DFT results

## OH-terminated α-cristobalite SiO₂(101) with 4.9 single Si-OH groups per nm², band of the O-H stretch of OH bonded to Hf and Si (one mode per cell) at the reacting site after the step Hf-O-H* + ZnEt2 → Hf-O-ZnEt* + C2H6 (earlier: HfCl4 binds at O-H and loses Cl as HCl, then H2O replaces the grafted group's Cl with OH, releasing HCl (three times)), simulation cell of 1.6 nm²
r2SCAN+rVV10 results
remark: not checked against measurements; the product may have lower forms
infrared band strength per cell for out-of-plane polarisation: 12 km/mol